Formula; Symmetry; System; Theory; Mean atomic volume [Å^3/atom]
MoRh; P4/mmm; -1.6% biaxial strain in the (001) plane; r2SCAN; 14.2